DFT results

r2SCAN run on Ag₂BaSn₂Sr₂ in R3̄m finished: energy of formation = -0.55 eV/atom
r2SCAN run on Ca₃MnN₃ in P6₃/m finished: distance to the next valence band of its spin = 0.00 eV
r²SCAN+U run on Cl₆NpTl in P3̄1c finished: calculated band gap = 1.00 eV
r²SCAN+rVV10 run on Br₂KTl in P4/mmm finished: calculated least direct gap with spin-orbit coupling = 2.28 eV